DFT results

Task: estimate the GGA-PBEsol result for triclinic HfSnSiGeO₇ in P1.
Answer: formation energy -2.4 eV/atom